GGA-PBEsol run on isolated Ru adatom at the B-type step of Ru(0001), triangular microfacet, with every third step-edge site occupied by Ag (remark: the same calculation in r2SCAN+rVV10 missed its lab check on metal adatoms; the adatom is metastable, as it's lower once it enters or rearranges the surface; functionals disagree on its spin; the added element's arrangement is assumed) finished: adatom binding energy at the foot of the step, relative to the free atom (negative if bound) = -6.828 eV
rev-vdW-DF2 on r2SCAN+rVV10 geometries run on a-AlN, reaction Al-N + NH3 → Al-NH2 + H-N of one molecule with one Al-N bond, at one representative 1.9 Å Al–N bond, attacked Al coordinated by 4 N, leaving N by 4 Al at 112°, 116° and 121° to that bond (remark: the same calculation in r2SCAN+rVV10 missed its lab check on reaction energies; a learned potential made the glass; other bonds change too; the search is unsure in glasses with a metal; the attacked bond doesn't fully break) finished: reaction energy ΔE referenced to the isolated molecule and the bare glass, negative if favorable = 1.86 eV